Simulation summary

HISS predicts that the nitrogen-vacancy pair (N_O–V_O) in monoclinic IGZO [P2/m] (ordered cations, at the O sites with nearest neighbours 2 Ga + 2 Zn (d_avg = 1.99 Å) and 2 Ga + 2 Zn (d_avg = 1.99 Å), spin moment 1 μB in the +2 charge state and 0 μB in the +1 charge state, with the +2 state in a metastable geometry) (remark: the pair isn't bound at some charges; such values missed their lab check) has a vertical emission energy for radiative capture of an electron by the defect in charge state +2 of 1.57 eV, a vertical photoionization energy for electron emission from charge state +1 of 3.96 eV, a vertical PL energy, valence band hole captured by the defect at q = +1 of 0.08 eV and a vertical valence-band-to-defect transition energy, initial charge +2 of 2.47 eV.
r2SCAN-D4//ωB97X-D3(BJ) gives the gas-phase dissociative ionization e⁻ + InH2(OEt) → InH2 + OEt⁺ (rearranged) + 2 e⁻ (remark: not checked against measurements) a reaction threshold energy from thermochemistry at 0 K of 9.54 eV.
HSE06-D3(BJ)//r2SCAN+rVV10 with a CCSD(T) cluster correction predicts that the reaction SiH3(g) + Cl* → SiH3Cl(g) (abstraction by a radical) at a surface Ge atom on Ge(111) surface covered with adsorbed chlorine (cell cross-section 1.25 nm² parallel to the surface) (remark: r2SCAN+rVV10 missed its lab check on barriers; its electronic state is in doubt) has a reverse reaction barrier relative to the adsorbed product state of 1.53 eV and an overall barrier height, largest energy difference between any state and a later, higher one, counting desorption of 0.36 eV.
HSE06-D3(BJ)//r2SCAN+rVV10 with a CCSD(T) cluster correction gives the etch step (*N)2(*NH)Si(OH) + H2O(g) → (*N)2Si(OH)2···*NH2 (H2O adding across the Si-N back bond (to *NH), with a neighbouring group of the surface as the proton's relay) on β-Si3N4(0001) with NH2 and NH coverages of 6.0 and 6.0 nm⁻² (computational cell spanning 1.50 nm² in the surface plane) (remark: r2SCAN+rVV10 missed its lab check on barriers) an activation barrier relative to the adsorbed reactants of 2.22 eV, a ΔE‡ measured from the separated reactants of 1.71 eV and a backward barrier of 0.60 eV.
r2SCAN+rVV10 predicts that MgO:Be (rock salt, 2 Be_Mg in 16 f.u.) (one quasi-random atomic arrangement, (001) film strained +2% along both in-plane directions, symmetry P1, pseudo-cubic axes ordered a ≤ b) (remark: this method missed its lab check; r2SCAN+rVV10 missed a lab check of how strain shifts anatase's soft mode) has a frequency of the a-polarised soft phonon of 393 cm^-1, a soft phonon frequency for polarization along b of 378 cm^-1, a frequency of the soft mode polarized along c of 469 cm^-1, a proportion of the ionic dielectric response along a arising from the soft phonon of 0.21, a relative weight of the soft mode in the phonon part of the permittivity (E ∥ b) of 0.15 and a soft-mode share of the c-axis lattice permittivity of 0.15.
rev-vdW-DF2//r2SCAN+rVV10 predicts that the reaction RuO4 → RuO3* + O* at a full inhibitor layer of butanal (bound by butanal → C4H7O* + ½ H2; 5.6 per nm²) on bare TiN(100) (1.78 nm² cell) (remark: not checked against measurements; other bonds change too; the inhibitors move aside, over an unknown barrier) has a ΔE_r for forming the adsorbed products from the non-interacting reactants of -5.88 eV.
r2SCAN+rVV10//rev-vdW-DF2 gives the dissociation step CCHCHCHC(ad) → CHCHCHC(ad) + C(ad) on C49-TiSi2(021) with silicon termination (unit cell with a < c < b) (remark: the same calculation in rev-vdW-DF2 missed its lab check) an E_a from the adsorbed reactant of 1.11 eV.
optB88-vdW//r2SCAN+rVV10 gives the reaction Hf(NMe2)4 → HfC8H24N4(H)* (in which the surface's O-H bond parts, with what it took from the surface in brackets; Hf(NMe2)4 = tetrakis(dimethylamido)hafnium) at a full inhibitor layer of (dimethylamino)trimethylsilane (bound by SiMe3(NMe2) + H* → SiC3H9* + C2H7N; 2.5 per nm²), less one molecule per cell, on OH-terminated amorphous HfO2 (6.7 OH nm⁻²) (cell footprint 1.19 nm²) (remark: not checked against measurements; from a constrained structure, not a true saddle; one patch of a glass that a learned potential made) a transition-state energy referenced to the reactants at infinite separation of -1.06 eV, an activation energy from the adsorbed state of 0.27 eV and a change in transition-state energy on inhibition, inhibited minus uninhibited, most favourable site on each surface of 1.21 eV.
r2SCAN meta-GGA gives the helium interstitial (He_i) in cubic indium oxide (in the energetically most favorable arrangement on its migration route) (remark: not checked against measurements) a lowest eigenvalue of the elastic dipole tensor in charge state 0 (positive for lattice expansion) of 1.1 eV, an intermediate eigenvalue of the elastic dipole tensor in charge state 0 (positive for lattice expansion) of 3.2 eV and an elastic dipole tensor, max. principal value (q = 0, > 0 for expansion) of 3.2 eV.
scalar-relativistic r2SCAN gives an isolated pair of neutral Tc and Au atoms (lowest electronic state found) a relative energy E_rel of the second-lowest vs. the lowest electronic configuration found at 0.9 Å of 0.20 eV, a relative energy E_rel of the second-lowest vs. the lowest electronic configuration found at 1 Å of 0.56 eV, a relative energy E_rel of the second-lowest vs. the lowest electronic configuration found at 1.1 Å of 0.33 eV, a relative energy E_rel of the second-lowest vs. the lowest electronic configuration found at 1.2 Å of 0.03 eV, a relative energy E_rel of the second-lowest vs. the lowest electronic configuration found at 1.3 Å of 0.21 eV and a relative energy E_rel of the second-lowest vs. the lowest electronic configuration found at 1.4 Å of 0.28 eV.
HSE06 on r2SCAN+rVV10 geometries gives a free-standing (011) slab of polar orthorhombic (Pca21) ZrO2 with 8 cation layers (polar c axis, 3 NH substituting for O per face in a 38 Å² surface cell) (remark: not checked against measurements; it may have no barrier to the lower form; sensitive to the arrangement of H; only metastable; the k-mesh can miss a band edge) an ionisation energy E_I on the P+ side of 4.62 eV, an ionisation potential at the negatively polarised face of 5.73 eV, an electron affinity of the positive polar surface of 0.84 eV, a χ (P⁻ surface) of 1.95 eV and a calculated E_g (counting any surface states) of 3.78 eV.
BEEF-vdW on rev-vdW-DF2 geometries gives an ordered monolayer of the phosphonic acid C4H11O3P (R-PO(OH)2 → RPO3H* + H*, R = butyl, H* on a surface anion) on unmodified Cu2O (111) surface (surface density 3.23 molecules per nm², 1 in each cell) (remark: not checked against measurements; a non-stoichiometric surface may be more stable; includes a rearrangement of the surface) a reaction energy per molecule relative to the uncoated surface and gas-phase molecules (negative = favorable) of -2.19 eV.